1. 4H-SiC [P63mc], interstitial Ti, 4H polytype, charge +2, 2 unpaired electrons, no free-carrier scattering, 1e20 defects/cm³, averaged over directions: PBEsol (partly with r2SCAN force constants) + T-matrix and Boltzmann transport (remark: the same calculation in r2SCAN missed its lab check on dopants that give free carriers; the defect's scattering is probably a little low; leaves out scattering by the defect's spin or reorientation; from a small supercell, whose images affect the defect strongly; the force constants are rough) κ_lat at 300 K with boundary scattering (L = 20 nm) 22.3 W/mK, κ_lat at 300 K with boundary scattering (L = 100 nm) 46.7 W/mK, κ_lat at 300 K with boundary scattering (L = 1000 nm) 95.5 W/mK